Calculated properties

crystal	symmetry	case	functional	remark	result
amorphous Si$_{44}$O$_{66}$ cell representing SiOₓ at x = 1.5	-	reaction Si-O + H2O → Si-OH + H-O of one molecule with one Si-O bond, at one 1.64 Å bond picked as typical, with the attacked Si bonded to 4 O, and the leaving O to 2 Si at an angle of 124° to the bond	PBE0-D3(BJ) on r2SCAN+rVV10 geometries	the glass is a bond-switching model	calculated band gap at Γ of the host cell before the molecule is added 5.01 eV; calculated HOMO–LUMO gap of the reactant-complex cell at Γ 4.95 eV; calculated zone-center band gap of the reacted supercell 4.93 eV
clean Si(001) 2×1 surface, four-dimer cell	-	reaction Ge2H6(g) → GeH3* + GeH3* (dissociative adsorption; the two halves go to facing atoms of two dimer rows) at whichever two nearby dimer atoms give the lowest path (bare Si and bare Si), 1.18 nm² cell	transition-state theory on HSE06-D3(BJ)//r2SCAN+rVV10	r2SCAN+rVV10 missed its lab check on barriers; a spin crossing wasn't calculated; a state with two lone dangling bonds may have a lower, spin-polarized form	log10 of the rate constant in s⁻¹ from the adsorbed state at 800 °C 10.0; log10 of the rate constant in s⁻¹ from the adsorbed state at 1000 °C 10.4
interstitial H in amorphous In-Ga-Zn oxide (In:Ga:Zn = 3:1:1)	-	mean over sites	DD-PBE0	a learned potential made the glass; not checked against measurements; leaves out levels buried in the valence band, so may be too shallow; some of its traps are shallow in r2SCAN, and may ionise in a larger cell	filled Kohn-Sham defect level relative to the conduction band minimum (charge -1, as a hydroxyl beside two trapped electrons) -1.42 eV
single Ni atom on freestanding 1H-phase WS$_2$ monolayer with both S atoms removed from each of two neighbouring columns	-	-	RPBE on r2SCAN+rVV10 geometries	not checked against measurements	penetration barrier through the sheet from the landing site 2.29 eV
wurtzite GaN	P6$_3$mc, no. 186	$\mathrm{F_{i}}$ center, charge 0, spin 1/2, about Cs symmetry, nucleus: Ga with 4 N at 1.88 to 1.95 Å, 1.88 Å from the atom with the most spin	DFT-HSE06	this charge is never the stable one; the isotropic part lacks core polarization	⁶⁹Ga isotropic hyperfine coupling -106 MHz; Ga-69 dipolar hyperfine constant A$_{dip}$ (A∥ = A$_{iso}$ + 2A_dip) 2.29 MHz
gas-phase ligand exchange Nb((CH3)3CN)(N(CH3)2)3 + Al(CH3)3 → Nb((CH3)3CN)(N(CH3)2)2(CH3) + Al(N(CH3)2)(CH3)2	-	-	ωB97X-D3(BJ)	-	length of the newly formed Al–N bond in the second product 1.78 angstrom; Mayer bond order between the newly bonded Al and N atoms in the second product 1.14; Hirshfeld partial charge q(Al) in the second product 0.57 e
gas-phase reaction SiCl4(PH3) → SiCl4 + PH3	-	-	ωB97M(2)//PBE0-D3(BJ)	not checked against measurements; a ligand is only loosely held	reaction enthalpy for bond cleavage at 298 K 1.8 kJ mol⁻¹
Al3Y	P63/mmc	interstitial N	DFT-r2SCAN	-	defect relaxation volume (288-site supercell) 1.7 Å^3; distance from the point-defect atom to the closest aluminum atom 1.96 angstrom; Bader net charge of the nitrogen atom forming the defect -2.39 e